Calculated properties

According to r2SCAN, Sr4Mo4O11 (P4/mmm) has a net magnetic moment μ of 0.0 Bohr magnetons per atom.
At the r2SCAN level, F7 K1 Rb2 Zn2 (I4/mmm) shows a volume of 15 Å3/atom.
At the r2SCAN level, monoclinic MoTaTi (C2/m, monoclinic) shows an elastic shear modulus of 73 GPa and an elastic modulus of 195 GPa.
According to r2SCAN+U, by a search for non-collinear orders, tetragonal IrFeO$_{4}$ (I4$_{1}$md, tetragonal) has a M$_{tot}$ (noncollinear) of 0.00 μB per formula unit.
At the r2SCAN+rVV10 level, KCu2Cl3 (Immm) shows a K$_{0}$ of 36 GPa.
According to r2SCAN, orthorhombic CuZr$_{2}$Ge$_{4}$ (Cmcm, orthorhombic) has a volume of 17 Å3/atom.
According to r2SCAN+U, Li4Y3VO8 (C2) has an energy of bipolar splitting of 0.00 eV.
According to r2SCAN, a (101)-oriented surface of orthorhombic Hf$_{2}$MgN$_{3}$ (Pnma, orthorhombic) has a surface energy σ of 1.8 J m-2.
According to r2SCAN, a (332)-oriented surface of tetragonal GaNiHf$_{4}$ (P4/mcc, tetragonal) has an electron work function of 4.1 eV.
At the r2SCAN level, Na4Pt3O8 (R-3m) shows a volume of 13 Å3/atom.
At the r2SCAN+rVV10 level, monoclinic Bi$_{3}$SbS$_{6}$ (P2$_{1}$/m, monoclinic) shows a theoretical E$_{gap}$ of 1.2 eV.
According to r2SCAN, monoclinic AlNi$_{4}$Ge$_{3}$ (Cm, monoclinic) has a formation energy of -0.3 eV/atom.
According to r2SCAN, tetragonal Be$_{5}$Ti$_{4}$Zr (P4/mmm, tetragonal) has a theoretical E$_{gap}$ of 0.0 eV.
At the r2SCAN level, orthorhombic FeV$_{2}$Si (Ama2, orthorhombic) shows a largest site-resolved magnetic moment of 1.73 Bohr magnetons, a spontaneous magnetization of 0.00 T, an absolute DOS spin polarization at E$_{F}$ of 0.00 % and a lowest energy among non-FM spin configurations, referenced to FM of -20 meV per magnetic atom.
According to r2SCAN, a (311)-oriented surface of C54 titanium disilicide (Fddd, orthorhombic) has an electron work function of 4.1 eV. Experiment gives TiSi2 (Fddd) a work function of 3.95 eV.
According to r2SCAN, orthorhombic sodium tetrachloroberyllate (Pnma, orthorhombic) has a volume of 23 Å3/atom.
At the r2SCAN level, orthorhombic Nb$_{3}$SiC (Cmcm, orthorhombic) shows a net magnetic moment μ of 0.0 Bohr magnetons per atom.
According to HSE06, Ca3V2O7 (Cmc21) has a formation energy of -2.9 eV/atom.
At the r2SCAN level, IrO3 (R-3c) shows a density ρ of 9.37 g/cm³, an energy relative to competing phases of 110 meV atom⁻¹, an E$_{coh}$ per atom of 4.52 eV/atom and a DOS at E$_{F}$ of 0.44 per eV per atom.
According to r2SCAN, a (311)-oriented surface of cubic SnMn$_{3}$ (Fm$\bar{3}$m, cubic) has an electron work function of 3.8 eV.
At the G0W0@r2SCAN level, rhombohedral InGeSe (R$\bar{3}$m, rhombohedral) (start: r²SCAN) shows a minimum direct G0W0 band gap (r2SCAN starting point) of 0.88 eV and an offset of the smallest direct gap above the band gap in G0W0 starting from r2SCAN of 0.00 eV.
According to HSE06, Mg2Ge3O8 (P63mc) has a theoretical E$_{gap}$ of 4.8 eV.
According to r2SCAN, a (10$\bar{1}$0)-oriented surface of hexagonal Bi$_{3}$CuZr$_{5}$ (P6$_{3}$/mcm, hexagonal) has an electron work function of 4.0 eV.
According to G0W0@r2SCAN, before the exciton, FeSi-type RuGe has a theoretical fundamental gap from G0W0 without electron–hole interaction of 0.29 eV.